First-principles data

Sc2Co4Ga3 [C2/m] | r2SCAN | n(Sc 3d) per atom summed over filled states 2.1 | centre of gravity of the occupied Sc 3d states with respect to the Fermi energy -2.23 eV | n(Co 3d) per atom summed over filled states 7.9 | centre of gravity of the occupied Co 3d states with respect to the Fermi energy -2.08 eV | n(Ga 4s) per atom summed over filled states 1.2 | centre of gravity of the occupied Ga 4s states with respect to the Fermi energy -7.24 eV
BaCa₃Mg [Pm-3m, #221] | r2SCAN | n(Ba 5p) per atom summed over filled states 6.0 | centre of gravity of the occupied Ba 5p states with respect to the Fermi energy -14.40 eV
La₆RuGa₂ [P-62m, #189] | r2SCAN | n(Ga 4s) per atom summed over filled states 1.2 | centre of gravity of the occupied Ga 4s states with respect to the Fermi energy -5.65 eV | n(Ga 4p) per atom summed over filled states 2.2 | centre of gravity of the occupied Ga 4p states with respect to the Fermi energy -1.05 eV
LiRhZnSn [F-43m, #216] | r2SCAN | n(Sn 5p) per atom summed over filled states 3.3 | centre of gravity of the occupied Sn 5p states with respect to the Fermi energy -3.47 eV
K₂MnBr₂F₂ [I4/mmm, #139] | r²SCAN+U | n(F 2p) per atom summed over filled states 5.8 | centre of gravity of the occupied F 2p states with respect to the top of the valence band -3.74 eV
NaTl₂In₃Cl₆ [C2/m, #12] | r²SCAN+rVV10 | n(Tl 6s) per atom summed over filled states 1.9 | centre of gravity of the occupied Tl 6s states with respect to the top of the valence band -4.25 eV | n(Tl 6p) per atom summed over filled states 0.9 | n(In 5s) per atom summed over filled states 1.8 | centre of gravity of the occupied In 5s states with respect to the top of the valence band -2.65 eV | n(In 5p) per atom summed over filled states 0.9
Sc₈FeGa₃ [P6₃mc, #186] | r2SCAN | n(Sc 3d) per atom summed over filled states 1.8 | centre of gravity of the occupied Sc 3d states with respect to the Fermi energy -1.25 eV | n(Fe 3d) per atom summed over filled states 6.9 | centre of gravity of the occupied Fe 3d states with respect to the Fermi energy -1.48 eV | n(Ga 4s) per atom summed over filled states 1.3 | centre of gravity of the occupied Ga 4s states with respect to the Fermi energy -6.38 eV
CaLa₅Ga₃ [P6₃/mcm, #193] | r2SCAN | n(Ga 4p) per atom summed over filled states 2.3 | centre of gravity of the occupied Ga 4p states with respect to the Fermi energy -1.29 eV